Relaxed structures from a DFT study of interstitial H near the interface of SiO2 on Si0.75Ge0.25(110) strained to Si

They can include metastable forms and reference structures, such as a clean host or a free molecule. Learned potentials proposed many of the starting structures, and made any amorphous part.

A periodic cell (Ge24H7O73Si128, charge -1), relaxed in r2SCAN:
232
Lattice="10.8886 0 0 0 11.5491 0 -0.1192 0.8476 31.2664" pbc="T T T"
Si 1.508 4.076 0.521
Si 1.505 0.307 0.597
Si 7.946 2.14 0.629
Si 7.983 6.063 0.61
Si 1.469 7.884 0.624
Si 2.867 6.018 0.657
Si 2.736 9.865 0.687
Si 2.909 2.19 0.756
Si 6.7 4.119 0.822
Si 6.722 8.02 0.814
Si 8.08 9.926 0.782
Si 6.636 0.201 0.854
Si 0.03 4.113 2.444
Si 0.019 0.295 2.492
Si 9.506 2.193 2.451
Si 9.505 6.018 2.452
Ge 0.03 7.943 2.555
Si 9.55 9.917 2.599
Si 4.032 6.041 2.697
Si 3.996 9.896 2.68
Si 5.351 0.243 2.781
Si 4.05 2.178 2.777
Ge 5.413 4.118 2.795
Ge 5.406 7.986 2.772
Si 1.248 0.269 4.533
Si 8.17 2.194 4.459
Si 1.293 4.16 4.482
Si 8.211 6.044 4.484
Si 6.793 0.289 4.612
Ge 2.623 2.2 4.639
Si 6.863 4.13 4.648
Si 2.678 6.047 4.594
Si 1.307 7.943 4.601
Ge 2.655 9.9 4.627
Ge 8.196 9.903 4.586
Si 6.831 7.946 4.656
Si 10.861 0.252 6.503
Ge 9.474 2.177 6.474
Ge -0.011 4.158 6.49
Si 5.48 4.152 6.55
Si 4.089 6.051 6.498
Si 9.503 6.095 6.46
Si -0.017 7.987 6.544
Si 5.468 0.265 6.558
Ge 4.084 2.216 6.587
Si 5.445 7.98 6.561
Si 4.089 9.906 6.558
Si 9.519 9.897 6.57
Ge 8.134 6.077 8.423
Ge 1.353 0.282 8.47
Si 6.798 0.281 8.491
Si 2.712 2.236 8.532
Si 8.136 2.204 8.465
Si 1.343 4.122 8.479
Si 6.782 4.117 8.491
Ge 2.728 6.066 8.47
Si 1.345 8.011 8.475
Si 6.757 8.021 8.52
Si 2.748 9.889 8.501
Si 8.156 9.913 8.494
Si -0.022 0.293 10.442
Si 9.498 2.209 10.392
Si -0.001 4.109 10.414
Si 4.085 6.108 10.429
Ge 9.552 6.085 10.403
Si 0.028 8.042 10.434
Si 9.522 9.923 10.415
Ge 5.415 0.288 10.451
Si 4.02 2.225 10.471
Ge 5.428 4.147 10.462
Si 5.441 8.01 10.479
Si 4.043 9.885 10.475
Si 8.144 2.22 12.322
Si 2.691 2.219 12.405
Si 1.328 4.133 12.361
Si 6.793 4.124 12.419
Ge 2.689 6.096 12.356
Ge 8.148 6.084 12.395
Si 6.755 8.024 12.439
Si 1.316 8.051 12.415
Si 2.719 9.931 12.431
Ge 8.175 9.931 12.393
Si 1.354 11.836 12.37
Si 6.784 11.864 12.412
Si 4.067 2.211 14.318
Ge 9.529 2.251 14.254
Si 5.44 4.111 14.343
Si 0.019 4.186 14.312
Ge 4.114 6.107 14.334
Si 9.54 6.102 14.325
Si 5.43 11.864 14.34
Si -0.017 8.021 14.368
Si 5.441 8.077 14.402
Si 9.497 9.908 14.386
Si 4.039 9.959 14.412
Ge 0.034 11.82 14.368
Si 1.467 4.136 16.174
Ge 8.087 6.105 16.217
Si 2.797 2.207 16.284
Ge 8.214 2.238 16.274
Si 6.748 4.139 16.287
Si 2.731 6.077 16.257
Si 8.099 9.968 16.279
Si 6.759 11.874 16.281
Ge 1.316 8.021 16.38
Si 6.706 8.078 16.399
Si 2.731 9.966 16.417
Si 1.369 11.89 16.364
Si 0.201 4.26 18.099
Si 9.529 6.003 18.076
Si 4.124 2.224 18.249
Si 9.687 2.377 18.181
Si 4.027 6.052 18.197
Si 9.444 10.039 18.187
Si 5.435 4.165 18.259
Si 10.678 8.041 18.271
Si 5.465 11.836 18.257
Si 0.01 11.878 18.321
Si 5.297 7.994 18.376
Si 3.994 10.028 18.459
O 8.585 2.791 19.334
H 3.186 2.22 19.41
O 8.607 5.547 19.368
O 1.043 4.433 19.517
O 3.063 6.107 19.523
O 6.382 4.18 19.613
O 8.558 10.149 19.575
O 6.467 11.761 19.561
O 0.904 11.697 19.675
O 6.136 7.655 19.772
O 3.124 10.339 19.82
Si 7.966 4.167 19.937
Si 1.903 5.464 20.446
Si 7.444 10.869 20.494
Si 0.274 8.059 20.564
Si 1.806 10.8 20.719
O 0.997 6.673 21.011
O 1.045 9.39 21.043
H 9.823 8.062 21.187
Si 6.153 8.152 21.312
O 6.661 9.689 21.276
O 8.321 4.108 21.477
O 8.088 11.871 21.584
O 2.528 4.713 21.698
O 4.675 8.139 21.982
O 2.034 11.57 22.068
O 7.066 7.178 22.248
O 2.929 2.233 22.465
O 4.934 4.021 22.532
Si 3.323 3.763 22.72
O 6.421 1.952 22.876
Si 7.536 0.807 23.035
Si 8.758 4.515 22.961
O 9.218 6.081 23.046
O 0.243 1.148 23.42
Si 1.955 1.197 23.402
O 9.975 3.585 23.447
Si 6.037 3.377 23.534
Si 8.144 7.228 23.481
Si 4.464 8.26 23.59
O 8.427 8.835 23.66
O 6.871 11.079 23.738
O 7.372 4.269 23.784
O 3.239 9.21 23.948
O 8.674 1.36 24.003
Si 10.094 2.119 24.169
O 4.15 6.793 24.211
O 5.85 8.799 24.249
H 0.282 10.07 24.203
O 3.01 4.202 24.264
Si 7.208 9.66 24.395
H 1.85 2.244 24.482
O 2.668 11.685 24.485
O 0.819 9.769 24.941
Si 2.388 10.186 24.937
O 5.338 3.216 24.996
O 7.84 6.796 25.035
Si 3.924 3.796 25.539
O 10.155 2.437 25.783
Si 3.664 6.641 25.752
O 2.064 6.897 25.875
O 7.586 9.932 25.945
O 10.311 7.056 26.101
O 9.059 4.798 26.302
O 4.093 5.199 26.35
Si 8.833 6.4 26.257
O 3.312 2.695 26.537
O 2.865 9.914 26.482
H 6.617 12.252 26.458
O 4.44 7.791 26.577
Si 9.487 3.362 26.921
Si 0.827 7.006 26.897
Si 6.75 10.889 26.967
O 5.31 10.237 27.207
Si 4.083 9.213 27.256
O 8.153 2.739 27.627
O 8.166 6.976 27.616
O 1.404 1.288 27.781
Si 2.673 2.271 27.933
O 0.896 5.746 27.9
O 0.992 8.275 27.876
O 10.492 3.553 28.188
O 7.486 10.907 28.413
O 9.886 12.024 28.53
O 2.182 3.6 28.733
O 9.672 9.423 28.707
Si 0.799 4.438 28.805
O 3.857 8.824 28.826
O 3.751 1.47 28.853
O 7.418 4.911 28.944
Si 0.561 12.106 28.938
Si 7.488 3.311 28.983
Si 7.457 6.511 28.977
Si 0.351 9.164 29.032
O 5.961 2.809 29.086
O 5.951 7.106 29.084
O 1.117 10.592 29.118
Si 8.936 10.82 29.064
Si 4.784 7.952 29.826
Si 4.816 2.047 29.913
O 8.336 2.871 30.313
O 8.345 6.96 30.278
O 0.672 1.309 30.378
O 0.54 4.831 30.364
O 0.471 8.505 30.511
O 3.813 6.946 30.656
O 8.855 10.922 30.676
O 5.518 0.886 30.797
O 5.523 8.98 30.838
H 3.57 10.727 30.822
O 4.026 3.044 30.919
H 5.601 5.011 30.978

A periodic cell (Ge24H7O73Si128, charge -1), relaxed in r2SCAN:
232
Lattice="10.8886 0 0 0 11.5491 0 -0.1192 0.8476 31.2664" pbc="T T T"
Si 1.452 7.865 0.528
Si 1.535 0.277 0.6
Si 7.95 2.132 0.632
Si 1.488 4.014 0.607
Si 7.965 6.065 0.617
Si 2.813 5.98 0.669
Si 2.743 9.829 0.676
Si 6.633 0.195 0.831
Si 2.93 2.166 0.792
Si 6.7 4.109 0.82
Si 6.691 8.01 0.812
Si 8.07 9.911 0.767
Si 0.013 0.27 2.478
Si 9.5 2.168 2.461
Si 0.009 4.091 2.496
Si 9.497 6.007 2.45
Ge 0.025 7.931 2.496
Si 9.533 9.896 2.593
Si 4.005 6.02 2.698
Si 3.99 9.87 2.675
Si 5.361 0.208 2.773
Si 4.072 2.145 2.797
Ge 5.405 4.104 2.789
Ge 5.39 7.961 2.777
Si 1.236 0.246 4.522
Si 8.155 2.167 4.458
Si 1.286 4.138 4.506
Si 8.204 6.025 4.48
Si 6.789 0.257 4.609
Ge 2.615 2.174 4.637
Si 6.856 4.112 4.641
Si 2.665 6.029 4.599
Si 1.291 7.924 4.563
Ge 2.642 9.878 4.615
Ge 8.191 9.875 4.585
Si 6.822 7.922 4.655
Si 5.456 0.238 6.548
Si 10.85 0.228 6.492
Ge 9.462 2.152 6.471
Ge -0.022 4.132 6.501
Si 5.469 4.129 6.54
Si 4.079 6.029 6.497
Si 9.497 6.072 6.452
Si -0.022 7.963 6.52
Si 4.076 9.881 6.547
Ge 4.075 2.19 6.582
Si 5.433 7.957 6.557
Si 9.512 9.87 6.566
Ge 8.122 6.053 8.409
Ge 1.341 0.257 8.457
Si 6.788 0.253 8.478
Si 2.702 2.209 8.524
Si 8.123 2.178 8.459
Si 1.334 4.096 8.48
Si 6.771 4.092 8.48
Ge 2.717 6.04 8.466
Si 1.335 7.985 8.456
Si 6.746 7.996 8.513
Si 2.735 9.863 8.488
Si 8.146 9.887 8.485
Si 9.485 2.183 10.386
Si -0.014 4.082 10.406
Ge 5.416 4.121 10.45
Si 4.074 6.081 10.424
Ge 9.54 6.058 10.386
Si 0.017 8.014 10.416
Si 9.511 9.895 10.404
Si -0.036 11.816 10.427
Ge 5.405 11.81 10.435
Si 4.01 2.197 10.459
Si 5.428 7.983 10.469
Si 4.032 9.859 10.459
Si 8.132 2.194 12.317
Si 1.316 4.104 12.348
Ge 2.676 6.066 12.349
Si 2.678 2.189 12.39
Si 6.78 4.097 12.407
Ge 8.134 6.057 12.374
Si 1.305 8.022 12.397
Si 6.741 7.995 12.428
Si 2.706 9.902 12.41
Ge 8.162 9.9 12.38
Si 1.34 11.808 12.351
Si 6.774 11.836 12.393
Si 4.054 2.18 14.3
Ge 9.517 2.226 14.252
Si 5.425 4.082 14.329
Si 0.007 4.161 14.294
Ge 4.097 6.075 14.331
Si 9.528 6.074 14.298
Si -0.025 7.99 14.35
Ge 0.014 11.79 14.343
Si 5.417 11.833 14.314
Si 5.424 8.043 14.39
Si 4.027 9.929 14.385
Si 9.484 9.873 14.371
Si 1.455 4.115 16.152
Ge 8.077 6.072 16.186
Si 6.754 11.84 16.245
Si 2.776 2.182 16.26
Ge 8.198 2.207 16.273
Si 6.739 4.107 16.267
Si 2.729 6.05 16.268
Si 8.078 9.92 16.26
Si 1.346 11.864 16.335
Ge 1.306 7.99 16.365
Si 6.684 8.034 16.388
Si 2.712 9.942 16.379
Si 9.518 5.967 18.041
Si 0.184 4.215 18.067
Si 4.113 2.201 18.212
Si 9.659 2.349 18.187
Si 5.443 4.131 18.242
Si 4.031 6.011 18.213
Si 9.406 9.985 18.174
Si 5.463 11.825 18.208
Si 10.67 7.995 18.259
Si -0.043 11.831 18.264
Si 5.282 7.971 18.375
Si 4.005 10.006 18.388
O 8.578 5.541 19.328
H 3.189 2.181 19.385
O 8.628 2.79 19.396
O 1.037 4.359 19.484
O 6.469 11.792 19.511
O 6.383 4.129 19.602
O 3.095 6.001 19.564
O 8.519 10.118 19.56
O 0.85 11.602 19.624
O 6.094 7.719 19.801
O 3.132 10.325 19.76
Si 7.964 4.17 19.945
Si 1.907 5.348 20.44
Si 0.286 7.947 20.548
Si 7.432 10.905 20.463
Si 1.776 10.684 20.594
O 1.008 6.562 21.013
O 1.098 9.275 20.995
H 9.849 7.994 21.186
Si 6.082 8.254 21.331
O 6.61 9.786 21.285
O 8.296 4.212 21.492
O 8.119 11.926 21.504
O 2.498 4.501 21.662
O 4.593 8.285 21.974
O 1.954 11.515 21.95
O 6.965 7.291 22.296
O 4.964 4.029 22.547
O 3.143 2.116 22.622
Si 3.377 3.714 22.748
O 6.647 2.089 22.932
Si 7.741 0.91 22.991
Si 8.737 4.69 22.958
O 9.164 6.257 23.022
Si 2.097 1.013 23.181
O 9.997 3.818 23.434
Si 8.07 7.362 23.507
O 0.739 1.777 23.623
Si 6.101 3.464 23.574
Si 4.414 8.406 23.591
O 9.074 1.377 23.738
O 8.372 8.959 23.665
O 7.373 4.435 23.811
O 7.052 11.274 23.805
O 3.14 9.306 23.951
Si 10.246 2.394 24.171
O 4.19 6.922 24.202
O 5.766 9.078 24.195
O 2.964 4.111 24.265
Si 7.192 9.808 24.425
O 2.641 11.771 24.479
O 5.352 3.271 25.004
O 7.747 6.932 25.042
O 0.773 10.041 25.002
Si 2.369 10.257 25.024
H 0.399 9.324 25.529
Si 3.931 3.854 25.552
O 10.15 2.631 25.77
Si 3.704 6.758 25.756
O 2.153 7.083 25.91
O 7.505 9.99 25.998
O 10.211 7.224 26.14
H 0.69 5.347 26.238
O 8.918 4.929 26.294
O 4.122 5.28 26.289
Si 8.762 6.547 26.268
H 6.514 0.73 26.541
O 3.285 2.758 26.528
O 2.979 10.042 26.509
O 4.552 7.883 26.558
Si 0.805 6.746 26.848
Si 9.483 3.556 26.926
Si 6.721 10.933 27.076
Si 4.107 9.232 27.329
O 5.329 10.252 27.462
O 8.205 2.811 27.63
O 8.046 7.07 27.625
O 0.935 8.311 27.636
O 1.398 1.366 27.77
Si 2.648 2.368 27.948
O 10.494 3.785 28.165
O 0.967 6.068 28.397
O 7.531 10.999 28.47
O 9.92 12.059 28.563
O 2.169 3.701 28.729
O 9.689 9.45 28.672
O 3.744 1.559 28.839
O 3.776 8.738 28.849
Si 0.801 4.572 28.911
Si 0.393 9.128 28.868
Si 0.608 12.097 28.913
Si 7.52 3.34 28.993
O 7.463 4.939 28.98
Si 7.424 6.539 28.995
O 1.157 10.58 28.992
O 5.985 2.845 29.089
O 5.891 7.05 29.126
Si 8.989 10.838 29.087
Si 4.822 2.095 29.908
Si 4.726 7.897 29.857
O 8.351 2.866 30.321
O 8.313 7.011 30.288
O 0.752 1.27 30.366
O 0.536 8.502 30.38
O 0.471 4.652 30.511
O 3.788 6.876 30.699
O 8.907 10.894 30.706
O 5.506 0.911 30.778
H 3.586 10.729 30.818
O 4.03 3.072 30.935
O 5.469 8.943 30.853
H 5.603 4.993 30.978

A periodic cell (Ge24H7O73Si128, charge -1), relaxed in r2SCAN:
232
Lattice="10.8886 0 0 0 11.5491 0 -0.1192 0.8476 31.2664" pbc="T T T"
Si 1.494 4.058 0.515
Si 1.506 0.31 0.597
Si 7.945 2.163 0.608
Si 7.973 6.08 0.579
Si 1.466 7.887 0.634
Si 2.843 6.008 0.667
Si 2.734 9.867 0.689
Si 6.649 0.213 0.832
Si 2.913 2.188 0.759
Si 6.693 4.135 0.806
Si 6.711 8.03 0.812
Si 8.083 9.928 0.769
Si 9.496 2.195 2.443
Si 0.019 4.111 2.437
Si 9.495 6.019 2.432
Si 0.009 0.296 2.484
Ge 0.02 7.944 2.555
Si 9.541 9.917 2.595
Si 4.022 6.037 2.699
Si 3.997 9.9 2.677
Si 5.361 0.242 2.764
Si 4.058 2.177 2.773
Ge 5.414 4.121 2.787
Ge 5.399 7.984 2.771
Si 1.241 0.267 4.526
Si 8.164 2.19 4.456
Si 1.286 4.156 4.474
Si 8.206 6.04 4.473
Si 6.788 0.285 4.606
Ge 2.62 2.196 4.63
Si 6.859 4.127 4.644
Si 2.672 6.042 4.596
Si 1.302 7.94 4.597
Ge 2.651 9.899 4.62
Ge 8.188 9.899 4.583
Si 6.824 7.94 4.654
Si 10.855 0.245 6.498
Ge 9.467 2.169 6.475
Ge -0.016 4.15 6.483
Si 5.474 4.144 6.546
Si 4.082 6.042 6.499
Si 9.498 6.087 6.451
Si -0.022 7.979 6.539
Si 5.461 0.257 6.551
Ge 4.076 2.208 6.582
Si 5.438 7.971 6.559
Si 4.082 9.899 6.553
Si 9.513 9.889 6.566
Ge 8.128 6.065 8.415
Ge 1.343 0.271 8.467
Si 6.792 0.269 8.484
Si 2.704 2.224 8.527
Si 8.13 2.192 8.47
Si 1.334 4.11 8.475
Si 6.776 4.105 8.488
Ge 2.72 6.053 8.471
Si 1.338 7.999 8.471
Si 6.75 8.009 8.517
Si 2.74 9.878 8.495
Si 8.15 9.901 8.49
Si 9.488 2.194 10.405
Si -0.01 4.093 10.409
Si 4.078 6.091 10.431
Ge 9.541 6.069 10.399
Si 0.02 8.025 10.429
Si 9.513 9.906 10.412
Si -0.032 11.827 10.442
Ge 5.41 11.823 10.442
Si 4.013 2.209 10.465
Ge 5.422 4.131 10.459
Si 5.432 7.994 10.476
Si 4.036 9.871 10.466
Si 8.138 2.203 12.346
Si 2.683 2.198 12.4
Si 1.319 4.11 12.355
Si 6.782 4.103 12.421
Ge 2.682 6.073 12.358
Ge 8.136 6.064 12.392
Si 1.312 8.03 12.406
Si 6.742 8.004 12.439
Si 2.711 9.913 12.419
Ge 8.165 9.91 12.391
Si 1.343 11.818 12.37
Si 6.777 11.847 12.403
Si 4.054 2.185 14.317
Ge 9.512 2.233 14.298
Si 5.43 4.084 14.346
Si 0.008 4.163 14.303
Ge 4.101 6.077 14.343
Si 9.534 6.078 14.316
Si 5.425 11.843 14.328
Si -0.021 7.995 14.356
Si 5.428 8.048 14.406
Si 4.033 9.939 14.394
Si 9.492 9.881 14.38
Ge 0.018 11.802 14.367
Si 1.442 4.111 16.168
Ge 8.096 6.067 16.216
Si 2.775 2.186 16.282
Ge 8.211 2.219 16.344
Si 6.744 4.112 16.286
Si 2.72 6.042 16.27
Si 8.092 9.926 16.27
Si 6.769 11.848 16.256
Ge 1.312 7.991 16.365
Si 6.707 8.033 16.395
Si 2.705 9.952 16.379
Si 1.333 11.874 16.374
Si 0.191 4.213 18.103
Si 9.523 5.965 18.092
Si 4.13 2.21 18.226
Si 4.034 6.003 18.204
Si 9.407 9.977 18.199
Si 5.469 11.827 18.211
Si 9.645 2.376 18.304
Si 5.469 4.14 18.272
Si 10.688 7.993 18.26
Si -0.057 11.839 18.326
Si 5.276 7.962 18.355
Si 4.02 10.001 18.366
H 3.205 2.177 19.399
O 8.596 5.572 19.382
O 8.674 2.852 19.536
O 1.093 4.348 19.488
O 6.476 11.789 19.512
O 6.411 4.149 19.612
O 3.107 6.033 19.562
O 8.477 10.061 19.561
O 3.15 10.298 19.739
O 0.866 11.582 19.664
O 6.021 7.676 19.809
Si 7.971 4.235 20.094
Si 1.942 5.35 20.448
Si 0.308 7.932 20.544
Si 7.401 10.863 20.468
Si 1.812 10.649 20.599
O 1.021 6.546 21.023
O 1.141 9.243 21.011
H 9.862 8.019 21.145
Si 5.995 8.226 21.331
O 6.526 9.756 21.253
O 8.11 11.843 21.528
O 8.154 4.364 21.635
O 2.575 4.52 21.663
O 4.502 8.281 21.985
O 2.044 11.447 21.966
O 6.819 7.279 22.343
O 3.133 2.105 22.592
O 5.02 3.98 22.571
Si 3.431 3.69 22.735
O 9.154 6.359 22.724
Si 7.729 0.809 23.024
O 6.744 2.072 22.98
O 9.907 3.337 22.965
Si 8.918 4.696 23.149
Si 2.152 0.962 23.182
Si 8.084 7.331 23.389
Si 6.197 3.462 23.596
Si 4.359 8.34 23.602
O 8.306 8.949 23.585
O 0.762 1.58 23.702
O 6.873 11.204 23.743
O 9.077 1.034 23.87
O 7.434 4.414 23.934
Si 10.199 2.196 24.049
O 3.065 9.202 24.009
O 4.102 6.849 24.206
O 2.988 4.061 24.259
O 5.694 8.986 24.264
H 9.667 5.018 24.403
Si 7.122 9.755 24.37
O 2.792 11.747 24.47
H 0.3 9.347 24.855
O 0.761 10.184 24.936
O 5.388 3.233 25.014
O 7.882 6.895 24.971
Si 2.373 10.274 25.004
Si 3.961 3.779 25.534
O 10.067 2.668 25.625
Si 3.619 6.661 25.744
O 2.012 6.887 25.871
O 7.531 9.966 25.925
O 10.293 7.172 26.141
Si 8.799 6.506 26.243
O 4.06 5.209 26.306
O 3.309 2.668 26.5
O 2.881 10.018 26.529
H 6.553 12.265 26.51
O 9.002 4.947 26.574
O 4.361 7.815 26.59
Si 9.459 3.446 26.9
Si 0.803 7.007 26.932
Si 6.732 10.897 26.992
Si 4.062 9.235 27.302
O 5.316 10.216 27.29
O 8.153 2.763 27.611
O 8.063 7.118 27.571
O 1.423 1.281 27.765
Si 2.687 2.272 27.917
O 0.845 5.748 27.923
O 1.039 8.284 27.89
O 10.534 3.489 28.132
O 7.509 10.908 28.415
O 9.903 12.03 28.528
O 2.202 3.616 28.693
O 9.705 9.43 28.686
O 3.77 1.482 28.833
Si 0.791 4.407 28.79
O 7.401 4.963 28.914
Si 7.424 6.567 28.935
O 3.804 8.83 28.859
Si 0.576 12.117 28.934
Si 7.484 3.362 28.957
Si 0.376 9.174 29.04
O 5.958 2.852 29.077
O 5.903 7.121 29.085
O 1.137 10.605 29.126
Si 8.958 10.82 29.059
Si 4.749 7.959 29.846
Si 4.826 2.067 29.9
O 8.318 7.005 30.243
O 8.334 2.925 30.29
O 0.695 1.33 30.366
O 0.532 4.778 30.355
O 0.474 8.512 30.515
O 3.791 6.94 30.67
O 8.878 10.905 30.673
O 5.533 0.902 30.773
H 3.566 10.738 30.822
O 4.017 3.045 30.91
O 5.493 8.989 30.851
H 5.588 5.015 30.969

A periodic cell (Ge24H7O73Si128, charge -1), relaxed in r2SCAN:
232
Lattice="10.8886 0 0 0 11.5491 0 -0.1192 0.8476 31.2664" pbc="T T T"
Si 1.5 4.111 0.542
Si 1.484 0.331 0.621
Si 7.928 2.167 0.643
Si 7.967 6.084 0.622
Si 2.863 6.044 0.686
Si 1.464 7.907 0.653
Si 2.722 9.892 0.706
Si 2.89 2.214 0.77
Si 6.682 4.142 0.841
Si 6.708 8.037 0.848
Si 8.066 9.938 0.788
Si 6.629 0.22 0.866
Si 0.006 0.313 2.514
Si 9.495 2.211 2.462
Si 0.02 4.13 2.461
Si 9.495 6.034 2.462
Ge 0.021 7.958 2.576
Si 9.543 9.932 2.602
Si 4.025 6.057 2.722
Si 3.987 9.914 2.696
Si 5.341 0.26 2.792
Si 4.036 2.192 2.79
Ge 5.4 4.131 2.815
Ge 5.394 8.002 2.801
Si 8.162 2.204 4.472
Si 1.284 4.169 4.497
Si 8.203 6.053 4.494
Si 1.239 0.279 4.55
Si 6.785 0.299 4.621
Si 2.668 6.056 4.614
Si 1.299 7.953 4.618
Ge 2.646 9.91 4.641
Ge 8.188 9.914 4.591
Ge 2.613 2.21 4.654
Si 6.856 4.139 4.663
Si 6.826 7.956 4.674
Si 10.853 0.255 6.517
Ge 9.467 2.18 6.487
Ge -0.018 4.161 6.502
Si 4.083 6.053 6.513
Si 9.497 6.098 6.469
Si 5.462 0.267 6.567
Ge 4.079 2.218 6.597
Si 5.474 4.155 6.563
Si -0.025 7.99 6.557
Si 5.439 7.982 6.575
Si 4.084 9.909 6.568
Si 9.511 9.901 6.578
Ge 8.129 6.073 8.431
Ge 1.348 0.279 8.48
Si 6.794 0.277 8.498
Si 2.708 2.232 8.541
Si 8.13 2.201 8.477
Si 1.339 4.118 8.488
Si 6.778 4.113 8.501
Ge 2.723 6.062 8.484
Si 1.341 8.007 8.485
Si 6.753 8.017 8.529
Si 2.743 9.886 8.509
Si 8.151 9.91 8.502
Si -0.027 0.283 10.449
Si 9.495 2.2 10.403
Si -0.004 4.098 10.42
Si 4.082 6.097 10.443
Ge 9.55 6.074 10.407
Si 0.025 8.031 10.442
Si 9.52 9.912 10.421
Si 4.018 2.214 10.476
Ge 5.425 4.137 10.471
Si 5.437 7.999 10.484
Si 4.041 9.875 10.48
Ge 5.414 11.827 10.457
Si 8.146 2.205 12.336
Si 2.687 2.201 12.408
Si 1.326 4.115 12.365
Si 6.794 4.108 12.425
Ge 2.686 6.078 12.37
Ge 8.149 6.066 12.398
Si 1.315 8.033 12.42
Si 6.756 8.006 12.437
Si 2.715 9.914 12.431
Ge 8.176 9.913 12.4
Si 1.351 11.819 12.374
Si 6.786 11.847 12.414
Si 4.07 2.187 14.314
Ge 9.532 2.23 14.272
Si 5.438 4.088 14.344
Si 0.023 4.166 14.317
Ge 4.111 6.083 14.349
Si 9.541 6.077 14.327
Si 5.429 11.839 14.336
Si -0.014 7.995 14.372
Si 5.44 8.05 14.391
Si 4.041 9.933 14.403
Si 9.498 9.881 14.395
Ge 0.033 11.795 14.372
Si 1.477 4.116 16.174
Ge 8.084 6.069 16.213
Si 2.801 2.185 16.277
Ge 8.209 2.205 16.289
Si 6.749 4.105 16.283
Si 2.75 6.054 16.292
Si 8.093 9.93 16.285
Si 6.758 11.84 16.273
Ge 1.321 7.989 16.383
Si 6.698 8.038 16.382
Si 2.738 9.934 16.406
Si 1.383 11.864 16.356
Si 0.205 4.212 18.091
Si 9.526 5.953 18.069
Si 4.131 2.19 18.235
Si 9.683 2.341 18.196
Si 4.052 6.012 18.242
Si 9.445 10.006 18.19
Si 5.469 11.803 18.247
Si 5.452 4.124 18.258
Si 10.665 7.991 18.258
Si 0.008 11.841 18.291
Si 5.338 7.956 18.384
Si 4.022 9.972 18.427
H 3.193 2.187 19.398
O 8.636 2.759 19.396
O 8.622 5.502 19.372
O 1.055 4.348 19.509
O 6.48 11.755 19.541
O 6.4 4.116 19.61
O 3.102 5.991 19.579
O 8.605 10.189 19.592
O 6.283 7.709 19.707
O 0.892 11.643 19.667
O 3.116 10.268 19.78
Si 7.978 4.135 19.965
Si 1.909 5.361 20.462
Si 0.249 7.941 20.544
Si 7.46 10.885 20.498
Si 1.778 10.665 20.624
O 0.986 6.567 21
O 1.01 9.297 20.995
H 9.807 7.955 21.173
Si 6.216 8.15 21.29
O 6.698 9.706 21.273
O 8.28 4.12 21.518
O 8.07 11.925 21.571
O 2.482 4.55 21.717
O 4.702 8.079 21.802
O 2.008 11.431 22.015
O 7.187 7.138 22.116
O 2.997 2.135 22.624
O 4.915 3.958 22.61
Si 3.316 3.71 22.794
H 2.747 8.131 22.933
Si 8.716 4.589 22.986
Si 7.624 0.788 23.079
O 6.549 1.989 23.071
O 9.234 6.121 23.08
Si 2.033 0.979 23.214
Si 4.194 8.271 23.395
O 9.919 3.654 23.488
Si 8.121 7.271 23.46
O 0.593 1.607 23.6
Si 6.052 3.411 23.643
O 8.455 8.857 23.635
O 7.342 4.367 23.835
O 6.917 11.088 23.767
O 8.927 1.227 23.912
O 5.915 8.621 23.89
H 1.145 8.973 23.99
Si 10.142 2.232 24.22
O 2.911 4.077 24.327
O 4.18 6.835 24.269
O 3.813 9.642 24.283
Si 7.114 9.578 24.301
O 1.106 9.708 24.613
O 2.587 11.884 24.589
O 7.835 6.832 25.03
Si 2.562 10.309 25.015
O 5.322 3.301 25.094
Si 3.885 3.849 25.614
O 10.136 2.509 25.828
Si 3.647 6.739 25.768
O 2.029 6.973 25.855
O 7.382 9.771 25.902
O 10.293 7.134 26.143
O 9.06 4.868 26.336
Si 8.811 6.472 26.262
O 4.003 5.269 26.384
H 6.681 12.193 26.38
O 3.252 2.725 26.577
O 2.773 10.103 26.629
O 4.34 7.896 26.656
Si 0.822 7.048 26.911
Si 6.706 10.833 26.919
Si 9.463 3.439 26.967
Si 4.004 9.322 27.336
O 5.227 10.35 27.29
O 8.126 2.8 27.642
O 8.129 7.025 27.626
O 1.363 1.319 27.824
O 0.908 5.762 27.882
O 1.015 8.293 27.92
Si 2.636 2.294 27.985
O 10.464 3.606 28.236
O 7.49 10.851 28.345
O 9.857 12.028 28.542
O 9.681 9.419 28.714
O 2.155 3.623 28.789
Si 0.786 4.487 28.831
O 3.719 1.488 28.888
O 3.808 8.905 28.907
Si 7.448 3.361 28.997
O 7.359 4.958 28.955
Si 7.418 6.561 28.983
Si 8.911 10.804 29.045
Si 0.522 12.125 28.976
O 5.929 2.836 29.092
O 5.918 7.169 29.097
Si 0.353 9.179 29.067
O 1.096 10.62 29.169
Si 4.8 2.065 29.933
Si 4.754 8.003 29.858
O 8.304 2.919 30.321
O 8.313 6.991 30.288
O 0.622 1.331 30.415
O 0.531 4.906 30.383
O 0.46 8.521 30.546
O 3.801 6.971 30.681
O 8.797 10.912 30.656
O 5.517 0.905 30.805
H 3.556 10.761 30.842
O 4.018 3.06 30.947
O 5.501 9.011 30.884
H 5.581 5.034 30.999
